Simulation summary

[PET-OMat-S+D3(BJ) (machine-learned potential)] monoclinic In5N2As3 (#5): Debye temperature derived from elastic moduli = 268.7 K